Calculated properties

compound, space group, case, theory, remark, result
TiNbO4, Cmmm, -, DFT (r2SCAN), -, "near-Fermi-level density of states (DOS, window half-width ≈ 0.2 eV) 0.550 states/eV per atom"
Co, -, "thin film exposing the (110) face, ~8 Å thick, outermost Co replaced by Ir", DFT (PBE), -, net magnetic moment μ 1.27 Bohr magnetons per atom
CdZn3O4, Amm2, -, DFT (PBE), -, harmonic average of the effective mass of holes over crystal directions 0.256 mₑ
MnFeNi(11-20), P3m1, 6.1 Å thin film, DFT (PBEsol), doubtful, surface energy γ 3.26 J/m²
InAlN2, P3m1, "neutral Al vacancy (site 1 of 3), 36-atom cell, from the pure elements", PET-OMat-S (machine-learned potential), -, E_f 8.23 eV
B20 RuSi(001), -, 9.5 Å thin film, DFT (PBE), -, workfunction 4.60 eV
HfTiSe2Te2, Pm, "sheet, 2 layers", r2SCAN+D3(BJ), -, cleaving energy 0.38 J/m²
HfZr4TaNbN7, Cm, -, DFT (PBE), -, "near-Fermi-level density of states (DOS, window half-width ≈ 0.4 eV) 0.337 states/eV per atom; ΔH_mix relative to HfZr4Nb2N7 (C2/m) and HfZr4Ta2N7 (C2/m) -0.868 meV per atom"
H2Cd2O2BrCl, P3m1, -, DFT (PBEsol), -, a-axis length 3.697 Å; lattice constant c 10.40 Å
WMoRu6, P-6m2, "neutral Ru-site vacancy (site 1 of 2), 24-atom cell, chemical potentials of the pure elements", MACE-MPA-0 (machine-learned potential), -, E_f 2.79 eV
Hf2Zr2C3N(11-20), R-3m, 8.2 Å thin film, DFT (PBEsol), -, average nearest-neighbour interatomic distance 2.204 Å; slab thickness between the outermost nuclei 6.467 Å; minimum nearest-neighbour distance 2.150 Å
CuCrS2, R3m, "Te substituting for S (4-fold site), 1 out of 14", revTPSS, doubtful: it includes the strain energy of another functional's geometry, substitution energy 1.43 eV